Computed values

the reaction Ru(PhEt)(chd)* → Ru(cyclo[C(CH2CH2)CHCHCHCHCH])(chd)* + H* on Ru(10-15) precovered with 1.2 PhEt per nm², 1.69 nm² cell, PhEt: ethylbenzene, chd: 1,3-cyclohexadiene
functional: rev-vdW-DF2
remark: this method missed its lab check on clean surfaces' barriers
transition-state energy referenced to the vapor-phase reactant: -4.34 eV
ΔE$_a$,app (covered − clean), with gas-phase reference states: 0.69 eV

decomposition of surface-bound MoOCl$_4$ to surface-bound MoCl$_4$ and O on Mo(110) with 7.1 coadsorbed CH$_3$ per nm², 1.12 nm² cell
functional: optB88-vdW//rev-vdW-DF2
remark: the same calculation in rev-vdW-DF2 missed its lab check on clean surfaces' barriers; the barrier may be too high, as the path starts above the reactants' lowest state; the layer rearranges into a higher form than its reference, and a lower one may exist; any barrier to entering the layer is left out
transition-state energy referenced to the vapor-phase reactant: -2.14 eV

dissociation of adsorbed N$_2$H$_4$ into 2 adsorbed NH$_2$ on Rh(211) at a Cp precoverage of 1.7 nm⁻², 1.78 nm² cell
functional: RPBE//rev-vdW-DF2
remark: the search may have missed a lower arrangement of the layer; any barrier to entering the layer is left out
transition-state energy referenced to the vapor-phase reactant: -0.33 eV

the reaction NH3* → NH2* + H* on Ir(111) precovered with 1.9 hfac per nm², 1.61 nm² cell, hfac: hexafluoroacetylacetonate
functional: RPBE//rev-vdW-DF2
remark: any barrier to entering the layer is left out
transition-state energy referenced to the vapor-phase reactant: 0.87 eV